Crystal, Symmetry, System, Method, Result, observed
URu2Si2, I4/mmm, -, HSE06+D3, m_spin(U) 2.29 μB, "ordered moment = 0.03 μB (CeCu2Si2 type, for U)"
rock-salt AgCl, -, structure relaxed at the r²SCAN level, r2SCAN0, theoretical band gap E_g 3.5 eV, "band gap = 3.2 eV (rock-salt, 300 K, indirect)"
Li3Al2, R-3m, -, r²SCAN, volume 16 Å³ per atom, -
Tl3AsSe3, R3m, -, r²SCAN, ΔH_f -0.4 eV atom⁻¹, -